DFT results

| formula | space group | case | theory | remark | result |
|---|---|---|---|---|---|
| monoclinic ZrO2 | P2_1/c, no. 14 | complex of Zr-site Ti and Zr-site Y, charge 0, spin 1/2, about C1 symmetry, nucleus: O with 3 Zr at 2.18 to 2.22 Å and 1 O at 2.33 Å, with the most spin | HSE | a lower, rearranged state exists | isotropic part of the ¹⁷O hyperfine tensor -52.2 MHz; ¹⁷O anisotropic HFCC A_aniso (A∥ = A_iso + 2A_aniso) -112 MHz; electric quadrupole interaction constant eQV_zz/h of O-17 -11.8 MHz; quadrupolar asymmetry parameter ηQ 0.09; atomic spin population (Voronoi partitioning) 0.717 electrons; PAW-sphere s spin population of the atom 0.012 electrons |
| o-HfO2 | Pca2_1, no. 29 | complex of Hf-site Al and Hf-site Y, charge -1, spin 1/2, about C1 symmetry, nucleus: O with 1 Al at 1.90 Å, 1 Hf at 2.29 Å and 1 Y at 2.56 Å, with the most spin | HSE | this charge is never the stable one; the electron may be partly the host's own | isotropic part of the ¹⁷O hyperfine tensor -51.7 MHz; ¹⁷O anisotropic HFCC A_aniso (A∥ = A_iso + 2A_aniso) -109 MHz; electric quadrupole interaction constant eQV_zz/h of O-17 -11.5 MHz; quadrupolar asymmetry parameter ηQ 0.48; atomic spin population (Voronoi partitioning) 0.708 electrons; PAW-sphere s spin population of the atom 0.012 electrons |
| alpha-Al2O3 | - | Al-site Pt, charge +2, spin 1/2, about C1 symmetry, nucleus: O with 3 Al at 1.91 to 2.10 Å and 1 Pt at 1.96 Å, 1.96 Å from the atom with the most spin | DD-PBE0 on HSE06 geometries | - | isotropic part of the ¹⁷O hyperfine tensor -2.90 MHz; ¹⁷O anisotropic HFCC A_aniso (A∥ = A_iso + 2A_aniso) -5.28 MHz; electric quadrupole interaction constant eQV_zz/h of O-17 -6.57 MHz; atomic spin population (Voronoi partitioning) 0.023 electrons |
| ordered Hf0.5Zr0.5O2 | Pc, no. 7 | complex of Zr-site Al and an O monovacancy, polar orthorhombic phase, Hf and Zr in alternate (001) planes, charge 0, spin 1/2, on the O site with 2 Hf and 2 Zr at a mean 2.19 Å, about C1 symmetry, nucleus: O with 2 Hf at 2.06 to 2.07 Å and 1 Zr at 2.17 Å, 5.12 Å from the atom with the most spin | HSE | - | isotropic part of the ¹⁷O hyperfine tensor -8.05 MHz; ¹⁷O anisotropic HFCC A_aniso (A∥ = A_iso + 2A_aniso) -1.77 MHz; electric quadrupole interaction constant eQV_zz/h of O-17 1.96 MHz; quadrupolar asymmetry parameter ηQ 0.20; atomic spin population (Voronoi partitioning) 0.011 electrons; PAW-sphere s spin population of the atom 0.001 electrons |